DFT results

Hf₃InN (No. 63) by r²SCAN => lowest energy change on exchanging the positions of two dissimilar atoms 3.25 eV